Simulation summary

Sr5Bi3 (P63/mcm), Pb substituting for Bi, 1 in 12 / PET-MAD-S 1.6 (machine-learned potential) / ΔE_sub 0.72 eV
ZnGeSbP (I212121) / PET-OMat-S (machine-learned potential) / K0 55 GPa
SrTl intermetallic (Pm-3m), (110) surface plane, 14.2 Å film / r²SCAN / D(E) averaged from about 0.2 eV below to about 0.2 eV above EF 0.593 states/eV per atom
Pb4S3Se (Pmmm), Cl(Se), 1 in 4 / rVV10 / lattice constant a 4.269 Å / lattice parameter b 6.086 Å / cell length c 8.673 Å / mean dopant–neighbour distance over the 6 closest atoms 3.140 Å / ΔV_atom/V_atom 0.034 %
Sr4Mg3Zn2 intermetallic (C2/m) / HSE / calculated bandgap energy 0.00 eV
HfMoAs (P-62m), (10-10) surface, 6.1 Å film / GGA-PBEsol / WF 4.13 eV
BaAgI3 (C2/m) / r²SCAN+D4 / enthalpy of formation -1.55 eV/atom
alpha-TeO2, P(Te), 1 in 8 / SOGGA (remark: doubtful: it includes the strain energy of another functional's geometry) / ΔE_sub -1.78 eV
Co4NiAl3 intermetallic (R3m) / PET-OMat-S (machine-learned potential) / c44 73.40 GPa / polycrystalline Poisson's ratio ν (Hill average) 0.290 / longitudinal wave speed cL in a polycrystal 6.110 km/s / polycrystalline shear wave velocity 3.322 km/s / θD from the mean sound velocity 479.3 K
TiNiAg intermetallic (I4mm), (110) surface plane, 13.4 Å film / GGA-PBEsol / WF 4.56 eV
MgZnTe2 (magnesium zinc telluride) (Pnma) / PET-OMat-S (machine-learned potential) / average volume per atom 37.4 A^3/atom
K2Hf2Br5Cl (Amm2) / MACE-MPA-0 (machine-learned potential) (remark: doubtful: the cell and its end members may not have kept one structure) / mixing enthalpy with respect to P63/mmc KHfCl3 and P63/mmc KHfBr3 -5.875 meV/atom
ScZrRu2 (Fm-3m), (110) surface, 4.5 Å film / WC / D(E) averaged from about 0.2 eV below to about 0.2 eV above EF 1.157 states/eV per atom
InAl2NP2 (I-4m2) / HSE / calculated bandgap energy 1.05 eV
theta-Al2O3, H(O) (site 1 of 3), 2.78% H / HSE / lattice constant a 11.80 Å / lattice parameter b 2.902 Å / cell length c 5.671 Å / mean dopant–neighbour distance over the 3 closest atoms 1.885 Å / ΔV_atom/V_atom 0.692 %
CoPt2 intermetallic (P-62m), (10-10) surface plane, 12.6 Å film / MACE-MPA-0 (machine-learned potential) / surface energy σ 1.88 J/m²
TiPt2Cu intermetallic (P4/mmm) / BLYP / D(E) averaged from about 0.4 eV below to about 0.4 eV above EF 0.483 states/eV per atom
In2Al2NP3 (Pmm2), As(P) (site 1 of 2), 1 in 12 / r²SCAN / calculated largest gap near EF 0.442 eV / calculated ε(lowest unoccupied) − ε(highest occupied) 0.442 eV
Cd2HgS3 (cadmium mercury sulfide) (P3m1) / SCAN (remark: doubtful: it includes the strain energy of another functional's geometry) / enthalpy of formation -0.57 eV/atom
valentinite (Sb2O3), (001) surface plane, 8.1 Å film / r²SCAN / CBM depth below vacuum 3.42 eV
Sr2CuO3 (Immm), C substituting for O (next to 1 Cu), 1 in 15 / r²SCAN+rVV10 / ΔE_sub 8.07 eV
Ba2AuN2 (barium gold nitride) (C2/c) / r²SCAN / calculated bandgap energy 0.00 eV
In3Al3As4Sb2 (P2), Cd substituting for In (next to 2 As and 2 Sb), 1 in 6 / rVV10 (remark: doubtful: it includes the strain energy of another functional's geometry) / ΔE_sub 0.46 eV
HfPtAl intermetallic (P-62m) / HISS+SOC (remark: doubtful: the cells may differ in a second way, such as a distortion that only some of them made, so their differences needn't come from the stated change) / D(E) averaged from about 0.4 eV below to about 0.4 eV above EF 0.197 states/eV per atom